According to transition-state theory on optB88-vdW//r2SCAN+rVV10, the reaction HfCpCl3 → Hf(C5H5)Cl2* + Cl* (HfCpCl3 = trichloro(cyclopentadienyl)hafnium) at a full inhibitor layer of bis(dimethylamino)dimethylsilane (bound by SiMe2(NMe2)2 → SiC6H17N2* + ½ H2; 1.9 per nm²) on clean ruthenium (0001) surface (cell footprint 1.57 nm², gas pressure set to 10 Pa) (remark: not checked against measurements; from a constrained structure, not a true saddle; the inhibitors move aside, over an unknown barrier; the top may be a constrained point on the way into the layer; with estimated vibrations) has a log₁₀ of the net reaction rate per surface site (s⁻¹) at 150 °C, side reactions ignored of -8.1, a log₁₀ of the net reaction rate per surface site (s⁻¹) at 250 °C, side reactions ignored of -6.9 and a log₁₀ of the net reaction rate per surface site (s⁻¹) at 350 °C, side reactions ignored of -6.9.

At the transition-state theory on optB88-vdW//r2SCAN+rVV10 level, the reaction O-H* + MoCl5 → O-MoCl4* + HCl at a full inhibitor layer of pinacolborane (bound by HBpin + H* → BC6H12O2* + H2; 2.8 per nm²), less one molecule per cell, on amorphous SiO2 with 4.1 OH per 100 Å² of surface (cell footprint 1.45 nm², gas pressure set to 10 Pa) (remark: not checked against measurements; one patch of a glass that a learned potential made; the slab has a lower form; with estimated vibrations) shows a log₁₀ of the net reaction rate per surface site (s⁻¹) at 250 °C, side reactions ignored of -2.0, a log₁₀ of the net reaction rate per surface site (s⁻¹) at 400 °C, side reactions ignored of -1.8 and a log₁₀ of the net reaction rate per surface site (s⁻¹) at 550 °C, side reactions ignored of -1.5.

According to transition-state theory on r2SCAN+rVV10, the reaction O-H* + Hf(NMe2)4 → O-Hf(NMe2)3* + HNMe2 (Hf(NMe2)4 = tetrakis(dimethylamido)hafnium) at a full inhibitor layer of bis(dimethylamino)dimethylsilane (bound by SiMe2(NMe2)2 + H* → SiC4H12N* + C2H7N; 2.0 per nm²), less one molecule per cell, on β-Si3N4(0001) with mixed OH/NH termination (6.0 and 6.0 groups per nm², respectively) (cell footprint 1.50 nm², gas pressure set to 10 Pa) (remark: not checked against measurements; an unconfirmed saddle; the separated products may be too high; the slab has a lower form; with estimated vibrations) has a log₁₀ of the net reaction rate per surface site (s⁻¹) at 150 °C, side reactions ignored of 4.1, a log₁₀ of the net reaction rate per surface site (s⁻¹) at 250 °C, side reactions ignored of 4.1 and a log₁₀ of the net reaction rate per surface site (s⁻¹) at 350 °C, side reactions ignored of 4.0.